Simulation summary

1. a-InGaZnO4 (low density, 5.53 g/cc), O atom (bonded to 2 In, 1 Ga and 1 Zn; 2.37 Å from the defect) at an O vacancy (charge +2; the missing O was bonded to 3 Ga and 1 Zn; nearest metals Ga at 2.1 Å, Zn at 2.3 Å, Ga at 2.4 Å, Ga at 2.4 Å and Ga at 3.1 Å): DFT (r2SCAN) (remark: not checked against measurements; a learned potential made the glass; without the cell's charged background, about 0.2 eV higher per unit of positive charge; with the core hole its sign may differ) initial-state chemical shift of the O 1s binding energy from its mean in the defect-free film 0.32 eV, initial-state ΔBE(O 1s) vs. the same atom without the defect 0.72 eV